Simulation summary

r2SCAN meta-GGA run on V9Fe3Ga4(21-2) surface [Pm] finished: surface energy σ = 2.24 J/m2
r2SCAN+rVV10 run on TlBrF(101) surface [P4/mbm] (remark: perhaps lowered by a distortion) finished: surface energy σ = 0.28 J/m2
r2SCAN+rVV10 run on In2GeSe(110) surface [I-42d] finished: surface energy σ = 0.59 J/m2
r2SCAN meta-GGA run on Y2Si3O3N4 [P-421m], (101) surface finished: surface energy σ = 1.72 J/m2